First-principles data

[harmonic transition-state theory on optB88-vdW//rev-vdW-DF2] ring-opening step cyclo[C(CHC)CCCHCHCH]* -> CCHCHCHC(C)CHC* on the Ru(10-11) surface (remark: the same calculation in rev-vdW-DF2 missed its lab check on barriers; the barrier may be far too high, as the path may not begin at the reactant's lowest pose): log10 of the forward rate constant in s⁻¹ at 200 °C = 2.3, log10 of the forward rate constant in s⁻¹ at 300 °C = 4.3, log10 of the forward rate constant in s⁻¹ at 400 °C = 5.7, log₁₀ of the backward rate constant k_b (s⁻¹) at 300 °C = 1.4
[harmonic transition-state theory on r2SCAN+rVV10//rev-vdW-DF2] CCHCHCHC* dissociation to CCHCHCC* and H* on the Al/Ni-terminated NiAl(110) surface at a preadsorbed O coverage of 8.5 nm⁻², surface cell area 0.94 nm² (remark: the same calculation in rev-vdW-DF2 missed its lab check on clean surfaces' barriers; the layer rearranges into a higher form than its reference, and a lower one may exist; the surface itself rearranges): log10 of the forward rate constant in s⁻¹ at 200 °C = -13.0, log10 of the forward rate constant in s⁻¹ at 300 °C = -8.3, log10 of the forward rate constant in s⁻¹ at 400 °C = -5.1, log10 of the reverse rate constant in s⁻¹ at 300 °C, per site at unit coverages = 1.0
[harmonic transition-state theory on optB88-vdW//rev-vdW-DF2] splitting of chemisorbed CH3CHCH into adsorbed CH3CCH and a hydrogen adatom on Al-terminated RuAl(100) (remark: the same calculation in rev-vdW-DF2 missed its lab check on barriers): log10 of the forward rate constant in s⁻¹ at 200 °C = 1.2, log10 of the forward rate constant in s⁻¹ at 300 °C = 3.0, log10 of the forward rate constant in s⁻¹ at 400 °C = 4.3
[harmonic transition-state theory on RPBE//rev-vdW-DF2] reaction MoCp(CO)3* → MoCp(CO)2* + CO* on Mo(110): log10 of the forward rate constant in s⁻¹ at 200 °C = 8.8, log10 of the forward rate constant in s⁻¹ at 300 °C = 9.6, log10 of the forward rate constant in s⁻¹ at 400 °C = 10.2, log10 of the reverse rate constant in s⁻¹ at 300 °C, per site at unit coverages = 7.9
[harmonic transition-state theory on rev-vdW-DF2] the reaction Ir(C2H4)(Cp)* → Ir(C2H4)* + (Cp)* on Si-terminated IrSi(011) (axes b < a < c) (remark: this method missed its lab check on barriers): log10 of the forward rate constant in s⁻¹ at 200 °C = 9.3, log10 of the forward rate constant in s⁻¹ at 300 °C = 9.9, log10 of the forward rate constant in s⁻¹ at 400 °C = 10.3, log10 of the reverse rate constant in s⁻¹ at 300 °C, per site at unit coverages = 8.2
[harmonic transition-state theory on optB88-vdW//rev-vdW-DF2] the reaction SiHBr* → SiH* + Br* on Si-terminated NbSi2(10-12) (remark: the same calculation in rev-vdW-DF2 missed its lab check on barriers; an earlier saddle may be higher): log10 of the forward rate constant in s⁻¹ at 200 °C = 8.7, log10 of the forward rate constant in s⁻¹ at 300 °C = 9.4, log10 of the forward rate constant in s⁻¹ at 400 °C = 9.9, log10 of the reverse rate constant in s⁻¹ at 300 °C, per site at unit coverages = 4.3
[harmonic transition-state theory on optB88-vdW//rev-vdW-DF2] fragmentation of surface-bound Mo(HI)(NH)I3 into surface-bound Mo(NH)I3 and HI on the (001) face of beta-Mo2N terminated by molybdenum and nitrogen (remark: the same calculation in rev-vdW-DF2 missed its lab check on barriers; the program warned about an electronic state; only an estimate, as no saddle converged): log10 of the forward rate constant in s⁻¹ at 200 °C = 10.4, log10 of the forward rate constant in s⁻¹ at 300 °C = 10.7, log10 of the forward rate constant in s⁻¹ at 400 °C = 10.9, log10 of the reverse rate constant in s⁻¹ at 300 °C, per site at unit coverages = 7.3
[harmonic transition-state theory on RPBE//rev-vdW-DF2] the reaction chd* → cyclo[CH2CHCHCHCHCH]* + H* on Si-terminated hexagonal MoSi2(10-11), chd: 1,3-cyclohexadiene: log10 of the forward rate constant in s⁻¹ at 200 °C = 0.2, log10 of the forward rate constant in s⁻¹ at 300 °C = 2.4, log10 of the forward rate constant in s⁻¹ at 400 °C = 4.0, log10 of the reverse rate constant in s⁻¹ at 300 °C, per site at unit coverages = 7.5, log10 of the reactive sticking probability at 300 °C = -12.3
[harmonic transition-state theory on r2SCAN+rVV10//rev-vdW-DF2] the reaction RhH(PF3)* → RhH* + PF3* on Si-terminated MnP-type RhSi(011) (axes b < a < c) (remark: the same calculation in rev-vdW-DF2 missed its lab check on barriers): log10 of the forward rate constant in s⁻¹ at 200 °C = -4.4, log10 of the forward rate constant in s⁻¹ at 300 °C = -1.5, log10 of the forward rate constant in s⁻¹ at 400 °C = 0.6, log10 of the reverse rate constant in s⁻¹ at 300 °C, per site at unit coverages = 5.1
[harmonic transition-state theory on RPBE//rev-vdW-DF2] surface reaction WO(N(CH3)2)(ads) → W(N(CH3)2)(ads) + O(ads) on W(110): log10 of the forward rate constant in s⁻¹ at 200 °C = -0.8, log10 of the forward rate constant in s⁻¹ at 300 °C = 1.7, log10 of the forward rate constant in s⁻¹ at 400 °C = 3.4, log10 of the reverse rate constant in s⁻¹ at 300 °C, per site at unit coverages = 5.7
[harmonic transition-state theory on rev-vdW-DF2] the reaction Hf(NH)Cl* → Hf(NH)* + Cl* on Hf/N-terminated HfN(100) (remark: this method missed its lab check on barriers; the program warned about an electronic state): log10 of the forward rate constant in s⁻¹ at 200 °C = 2.4, log10 of the forward rate constant in s⁻¹ at 300 °C = 4.2, log10 of the forward rate constant in s⁻¹ at 400 °C = 5.5, log10 of the reverse rate constant in s⁻¹ at 300 °C, per site at unit coverages = 10.7
[harmonic transition-state theory on rev-vdW-DF2] the reaction Ta((CH3)3CN)(N(CH3)2)(NH)* → Ta((CH3)3CN)(HN(CH3)2)N* on N-terminated ε-TaN(10-11) (remark: this method missed its lab check on barriers): log10 of the forward rate constant in s⁻¹ at 200 °C = -2.6, log10 of the forward rate constant in s⁻¹ at 300 °C = 0.1, log10 of the forward rate constant in s⁻¹ at 400 °C = 2.0, log₁₀ of the backward rate constant k_b (s⁻¹) at 300 °C = 5.6